Simulation summary

Within vdW-DF3-opt2, Sc₃Au₂Zn₂Ge₂ [Cm] is found to have a formation energy from the elements of -0.65 eV/atom.
Within TPSS, ordered In₀.₅Ga₀.₅Al₄As₂Bi₃ [Pm] (remark: doubtful: it includes the strain energy of another functional's geometry) is found to have a formation energy from the elements of -0.03 eV/atom.
Sr₂Cu₂HfSe₅ [C2/m] was studied in BEEF-vdW (remark: doubtful: it includes the strain energy of another functional's geometry), where its formation energy from the elements equals -1.25 eV/atom.
K₂BaSiSe₄ [I4̄2m] was studied in rSCAN (remark: doubtful: it includes the strain energy of another functional's geometry), where its formation energy from the elements equals -1.33 eV/atom.
Within rev-vdW-DF2, tetraarsenic pentasulfide [P2₁/m] is found to have a formation energy from the elements of -0.20 eV/atom.
Experimentally, NaHO (α, Cmcm) has a formation enthalpy of -426.6 kJ/mol, or -1.474 eV/atom (298 K). Within SevenNet-0+D3(BJ) (machine-learned potential), monoclinic NaHO is found to have a formation energy from the elements of -1.44 eV/atom.
Within MACE-MPA-0 (machine-learned potential), WPd8 [I4/mmm] is found to have a formation energy from the elements of -0.11 eV/atom.
Ag₂PbTe₃ [Cmc2₁] was studied in SevenNet-0 (machine-learned potential), where its formation energy from the elements equals -0.11 eV/atom.